DFT results

With r²SCAN+U, we obtain for K2Cr4O13 (space group Pc) an elastic shear modulus of 8 GPa and a Young's modulus E of 21 GPa.
With r²SCAN+U+rVV10, we obtain for CrTi2O5 (space group P-1) an elastic shear modulus of 93 GPa and a Young's modulus E of 243 GPa.
Calculations on Zr6CuO (space group P-1) with r²SCAN+rVV10 yield an elastic shear modulus of 55 GPa and a Young's modulus E of 143 GPa.
With r2SCAN meta-GGA, we obtain for Na3InO3 (space group P21/c) an elastic shear modulus of 24 GPa and a Young's modulus E of 61 GPa.
With r2SCAN meta-GGA, we obtain for Sc6Rh5 (space group Immm) an elastic shear modulus of 49 GPa and a Young's modulus E of 130 GPa.
Calculations on Sr2AuSb (space group Fm-3m) with r²SCAN+rVV10 yield an elastic shear modulus of 26 GPa and a Young's modulus E of 64 GPa.
With r2SCAN meta-GGA, we obtain for τ-boride Ti3Ni20B6 an elastic shear modulus of 101 GPa and a Young's modulus E of 266 GPa.
With r²SCAN+rVV10, we obtain for Zn2SnGeP4 (space group I-4) an elastic shear modulus of 49 GPa and a Young's modulus E of 121 GPa.
Calculations on sodalite-type tetracalcium trialuminate with r2SCAN meta-GGA yield an elastic shear modulus of 35 GPa and a Young's modulus E of 95 GPa.
With r²SCAN+rVV10, we obtain for Mg4Al (space group Immm) an elastic shear modulus of 26 GPa and a Young's modulus E of 65 GPa.
Calculations on ZrGa8C7 (space group R-3m) with r2SCAN meta-GGA yield an elastic shear modulus of 115 GPa and a Young's modulus E of 277 GPa.
With r2SCAN meta-GGA, we obtain for Bi5Os2O12 (space group C2/m) an elastic shear modulus of 42 GPa and a Young's modulus E of 110 GPa.
Calculations on Ti2GeSi3 (space group C2221) with DFT (PBEsol) yield an elastic shear modulus of 113 GPa and a Young's modulus E of 269 GPa.
With r²SCAN+U, we obtain for LiNiNbO4 (space group P4122) an elastic shear modulus of 53 GPa and a Young's modulus E of 138 GPa.
Calculations on Sr4Nb5O15 (space group C2/c) with r2SCAN meta-GGA yield an elastic shear modulus of 91 GPa and a Young's modulus E of 234 GPa.
Calculations on perovskite SrIrO3 with r2SCAN meta-GGA yield an elastic shear modulus of 64 GPa and a Young's modulus E of 172 GPa.
Calculations on NdCu2Sn2 (space group C2/m) with r²SCAN+rVV10 yield an elastic shear modulus of 44 GPa and a Young's modulus E of 115 GPa.
Calculations on PrBi (space group Fm-3m) with r2SCAN meta-GGA yield an elastic shear modulus of 32 GPa and a Young's modulus E of 80 GPa.
Calculations on iron uranate (space group Pca21) with r²SCAN+U yield an elastic shear modulus of 54 GPa and a Young's modulus E of 142 GPa.
With r2SCAN meta-GGA, we obtain for Pb7Ti8SiO24 (space group Cm) an elastic shear modulus of 40 GPa and a Young's modulus E of 100 GPa.
Calculations on Y2Ni3Zn (space group R-3m) with r2SCAN meta-GGA yield an elastic shear modulus of 42 GPa and a Young's modulus E of 112 GPa.
Calculations on NdAsTe (space group Pnma) with r²SCAN+rVV10 yield an elastic shear modulus of 44 GPa and a Young's modulus E of 109 GPa.
Calculations on Ti6Ga2N (space group P-3m1) with r2SCAN meta-GGA yield an elastic shear modulus of 72 GPa and a Young's modulus E of 184 GPa.
Calculations on Ba3Al2Ge3 (space group Cmcm) with r2SCAN meta-GGA yield an elastic shear modulus of 22 GPa and a Young's modulus E of 54 GPa.